Simulation summary

| Formula | System | Functional | Remark | Passivation reaction energy (negative if exothermic) exchanging atoms with N2 molecules (Fermi level at mid-gap of GaN) [eV] | Passivation reaction energy (negative if exothermic) from NH3, releasing 3/2 H2 (Fermi level at mid-gap of GaN) [eV] |
|---|---|---|---|---|---|
| V_O–N pair near the SiO2/GaN heterointerface on the polar faces | a-SiO2/GaN(0001) Ga-face, interface 1, 0.7 Å into the a-SiO2 | r²SCAN | one site in one model; not checked against measurements | -0.44 | 0.55 |